Simulation summary

HfO2 (Pca21), Ti on Hf's site next to interstitial O | hybrid DFT (HSE06) (remark: the host may rearrange around Ti_Hf(+2); the host may rearrange around O_i(+2)) | pairing energy (Fermi level at the host's own trapped hole's level, energy released on pairing): 0.25 eV
monoclinic ZrO2, pair made of substitutional Cl on the O site and substitutional Mg on the Zr site (ClO–MgZr) | DFT (r2SCAN) (remark: the host may rearrange around Cl_O–Mg_Zr(+1)) | pairing energy ((Cl_O–Mg_Zr)[1+] from Cl_O[1+] + Mg_Zr[0], energy released on pairing): 1.38 eV
c-BN, pair made of substitutional C on the N site and substitutional Mg on the B site (CN–MgB) | hybrid DFT (HSE06) | pairing energy (Fermi energy at the valence band edge, energy released on pairing): 1.44 eV | pairing energy (Fermi energy at mid-gap, energy released on pairing): -1.12 eV | pairing energy (Fermi energy at the conduction band edge, energy released on pairing): -2.32 eV | pairing energy (neutral defects, energy released on pairing): 1.79 eV
α-quartz GeO2 (P3121), Al on Ge's site next to a vacancy of O | hybrid DFT (HSE06) | pairing energy ((Al_Ge–V_O)[1+] from Al_Ge[1−] + V_O[2+], energy released on pairing): 1.65 eV | pairing energy ((Al_Ge–V_O)[0] from Al_Ge[1−] + V_O[1+], energy released on pairing): 1.40 eV | pairing energy ((Al_Ge–V_O)[1−] from Al_Ge[1−] + V_O[0], energy released on pairing): -0.37 eV
α-quartz SiO2, pair made of the Si vacancy and an interstitial H atom (V_Si–H_i) | DFT (r2SCAN) (remark: v_Si–H_i(-1) may not be converged; the host may rearrange around v_Si(-2)) | pairing energy ((V_Si–H_i)[1−] from V_Si[2−] + H_i[1+], energy released on pairing): 4.64 eV
β-Si3N4, pair made of substitutional B on the Si site and substitutional B on the Si site (BSi–BSi) | hybrid DFT (HSE06) | pairing energy ((B_Si–B_Si)[1−] from B_Si[1−] + B_Si[0], energy released on pairing): 0.36 eV | pairing energy ((B_Si–B_Si)[2−] from B_Si[1−] + B_Si[1−], energy released on pairing): -0.75 eV
2H-WSe2, pair made of substitutional P on the Se site and an interstitial H atom (P_Se–H_i) | DFT (r2SCAN) | pairing energy ((P_Se–H_i)[0] from P_Se[1−] + H_i[1+], energy released on pairing): 1.37 eV
hexagonal La2O3 (P-3m1), pair made of substitutional Al on the La site and substitutional N on the O site (AlLa–NO) | hybrid DFT (HSE06) | pairing energy ((Al_La–N_O)[1−] from Al_La[0] + N_O[1−], energy released on pairing): 0.19 eV
β-Ga2O3 (C2/m), pair made of substitutional In on the Ga site and substitutional Li on the Ga site (InGa–LiGa) | hybrid DFT (HSE06) | pairing energy (Fermi energy at mid-gap, energy released on pairing): 0.00 eV | pairing energy (Fermi energy at the conduction band edge, energy released on pairing): 0.00 eV | pairing energy (neutral defects, energy released on pairing): 0.10 eV
diamond-cubic Ge (Fd-3m), pair made of substitutional C and substitutional Ga (CGe–GaGe) | hybrid DFT (HSE06) | pairing energy (Fermi energy at the valence band edge, energy released on pairing): 0.33 eV | pairing energy (Fermi energy at mid-gap, energy released on pairing): 0.33 eV | pairing energy (Fermi energy at the conduction band edge, energy released on pairing): 0.33 eV | pairing energy (neutral defects, energy released on pairing): 0.33 eV
rhombohedral LaAlO3 (R-3c), aluminum–oxygen divacancy (VAl–VO) | PBE0 (remark: the host may rearrange around v_Al–v_O(+2)) | pairing energy ((V_Al–V_O)[2+] from V_Al[0] + V_O[2+], energy released on pairing): 1.64 eV
wurtzite GaN, pair made of substitutional Cd on the Ga site and substitutional Li on the Ga site (CdGa–LiGa) | hybrid DFT (HSE06) (remark: the host may rearrange around Cd_Ga–Li_Ga(+1)) | pairing energy (Fermi energy at the valence band edge, energy released on pairing): 1.12 eV
zincite (ZnO), pair made of substitutional Na on the Zn site and the O vacancy (NaZn–VO) | hybrid DFT (HSE06) (remark: a level of Na_Zn may be missing) | pairing energy (Fermi energy at the valence band edge, energy released on pairing): 1.31 eV | pairing energy (Fermi energy at mid-gap, energy released on pairing): 1.31 eV | pairing energy (Fermi energy at the conduction band edge, energy released on pairing): 0.24 eV | pairing energy (neutral defects, energy released on pairing): 2.21 eV
zinc-blende AlAs (F-43m), O on As's site next to Te on As's site | hybrid DFT (HSE06) (remark: the host may rearrange around O_As–Te_As(0)) | pairing energy (Fermi energy at mid-gap, energy released on pairing): 0.11 eV | pairing energy (Fermi energy at the conduction band edge, energy released on pairing): 0.87 eV | pairing energy (neutral defects, energy released on pairing): 1.53 eV
theta-Al2O3 (C2/m), pair made of substitutional Mg on the Al site and the Al vacancy (MgAl–VAl) | DFT (r2SCAN) (remark: Mg_Al–v_Al(-4) may not be converged; Mg_Al–v_Al can rearrange into a lower defect; v_Al(-3) may not be converged) | pairing energy ((Mg_Al–V_Al)[4−] from Mg_Al[1−] + V_Al[3−], energy released on pairing): -0.92 eV
zircon-type ZrSiO4, pair made of substitutional F on the O site and substitutional N on the O site (FO–NO) | hybrid DFT (HSE06) (remark: F_O–N_O(+5) may not be converged; the host may rearrange around F_O–N_O(+5); N_O(+5) can rearrange into a lower defect; N_O(+5) may not be converged; the host may rearrange around N_O(+5)) | pairing energy (Fermi energy at the valence band edge, energy released on pairing): -1.54 eV